At the LDA level, GaAlSb2 (R3m) shows a calculated Eg of 0.37 eV.

At the HSE06 level, ordered GaTe0.5S0.5 (Fmmm) shows a calculated Eg of 0.30 eV.